GGA-PBEsol gives monoclinic ZnCdMgO3 (space group Cm) (remark: without LO-TO splitting) a top zone-centre optical mode of 532 cm-1.
PBE+U gives orthorhombic Ni2Sm3SrO8 (space group Amm2) a length of lattice vector a of 5.371 Å, a unit-cell parameter b of 5.338 Å and a c-axis lattice parameter of 12.40 Å.